Calculated properties

compound, symmetry, case, theory, net magnetic moment μ [Bohr magnetons per atom]
FePd5, -, "(010) slab, ~11 Å thick, outermost Pd replaced by Pt", r²SCAN, 0.9
UAsS, P4/nmm, "(100) surface, 3.8 Å film", LDA, 0.3
trigonal CoAg3Cu2, P3m1, -, HSE06, 0.3
orthorhombic CoPd2, Immm, "(001) face, 4.0 Å thick layer", BEEF-vdW, 1.0